Calculated properties

With hybrid DFT (HSE06), we obtain for tetragonal Ba2YTaO6 an enthalpy of formation of -3.29 eV/atom.
Calculations on ZrAsTe (P4/nmm) with r²SCAN+rVV10 yield an enthalpy of formation of -0.98 eV/atom.
Calculations on Ti2Ni21B6 (Fm-3m) with DFT (r2SCAN) yield an enthalpy of formation of -0.36 eV/atom.
Calculations on Eu7Er8TiTe16 (R-3m) with r²SCAN+rVV10 yield an enthalpy of formation of -1.65 eV/atom.